DFT results

Calculations on Ni3SnO5 (space group Pc) with r2SCAN+U+rVV10 yield a density of 6.84 g/cm³ and an E_hull (compound itself excluded from the hull) of 33 meV/atom.

With the RPA on the bulk modulus (on r2SCAN's orbitals), we obtain for B2 MgAu (space group Pm-3m) a B_RPA of 94 GPa.

With r²SCAN, we obtain for SrNbWTe5 (space group P-1) an E_form of -0.72 eV/atom.

Calculations on Mg3(BO3)(CO3)(OH) (space group P21) with HSE06 yield an E_form of -2.29 eV/atom.

Calculations on Sc4FePd3Sb4 (space group P-43m) with r2SCAN+rVV10 yield a shear modulus of 51 GPa and a modulus of elasticity in tension of 133 GPa.

Calculations on In3SbS4 (space group P1) (NM calculation) with r2SCAN+rVV10 yield a density of 5.40 g/cm³, a crystal binding energy relative to isolated atoms of 3.38 eV/atom and a Fermi-level density of states of 0.029 per eV per atom.

With r2SCAN+U, we obtain for NiHf2O6 (space group I4/mmm) a density of 9.68 g/cm³, an E_hull (compound itself excluded from the hull) of 376 meV/atom and a Fermi-level density of states of 0.18 per eV per atom.

With r²SCAN, we obtain for Co2Mo5N8 (space group P2/m) a shear modulus of 161 GPa and a modulus of elasticity in tension of 405 GPa.

With r²SCAN, we obtain for SmNi3Al4O12 (space group Im-3) (remark: 4f levels left out) a computed bandgap of 1.10 eV.

With r²SCAN, we obtain for Co2Pd6B (space group Fm-3m) an E_form of -0.08 eV/atom.

Calculations on CrNbO5 (space group P21/m) with r2SCAN+U+rVV10 yield a density of 4.08 g/cm³ and an E_hull (compound itself excluded from the hull) of 84 meV/atom.

Calculations on LiPt2Al (space group I4/mmm) with r²SCAN yield a V/N of 13.3 Å3/atom.